Computed values

Calculations on Co(SO₄)₂ [P1] with hybrid DFT (HSE06) yield a calculated least direct gap of 1.13 eV.

Calculations on FrNaCdSe₂ [I4̄m2] with hybrid DFT (HSE06) yield a calculated least direct gap of 2.09 eV, a calculated band gap with spin-orbit coupling of 1.96 eV and a calculated least direct gap with spin-orbit coupling of 1.96 eV.

Calculations on Fr₃PtH₅ [P4/mbm] with r2SCAN+rVV10 yield a calculated least direct gap of 2.63 eV, a calculated band gap with spin-orbit coupling of 1.96 eV and a calculated least direct gap with spin-orbit coupling of 2.54 eV.

Calculations on TmScGe₂O₇ [C2] with DFT (r2SCAN) (remark: 4f levels left out) yield a calculated least direct gap of 4.85 eV.

With GW (G0W0 from r2SCAN), we obtain for Ca₃Al₂As₄ [C2/c] a calculated least direct gap of 2.21 eV, a quasiparticle weight at valence top of 0.77, a quasiparticle weight at conduction bottom of 0.78, a calculated band gap with spin-orbit coupling of 2.18 eV and a calculated least direct gap with spin-orbit coupling of 2.18 eV.

Calculations on Rb2Rh3S4 [Fmmm] with hybrid DFT (HSE06) yield a calculated least direct gap of 1.66 eV.

Calculations on RbK₃As₂O₅ [Cm] with hybrid DFT (HSE06) yield a calculated least direct gap of 4.62 eV and a calculated band gap with spin-orbit coupling of 4.55 eV.

Calculations on C₁₂H₈N₂NaO₈P [P1̄] with hybrid DFT (HSE06) yield a calculated least direct gap of 3.54 eV and a calculated band gap with spin-orbit coupling of 3.51 eV.

With hybrid DFT (HSE06), we obtain for AgCmS₂ [P2₁/c] a calculated least direct gap of 2.25 eV and a calculated band gap with spin-orbit coupling of 2.13 eV.

With hybrid DFT (HSE06), we obtain for RbSnBrF₂ [P2₁/m] a calculated least direct gap of 3.96 eV, a calculated band gap with spin-orbit coupling of 3.86 eV and a calculated least direct gap with spin-orbit coupling of 3.91 eV.

With hybrid DFT (HSE06), we obtain for CoGeTe [Pbca] a calculated least direct gap of 0.88 eV, a calculated band gap with spin-orbit coupling of 0.78 eV and a calculated least direct gap with spin-orbit coupling of 0.85 eV. Experiment gives it a band gap of 0.6 eV (orthorhombic, approximate).

With hybrid DFT (HSE06), we obtain for Ce(AsO₄)Br [C2/m] a calculated least direct gap of 1.50 eV, a calculated band gap with spin-orbit coupling of 1.38 eV and a calculated least direct gap with spin-orbit coupling of 1.40 eV.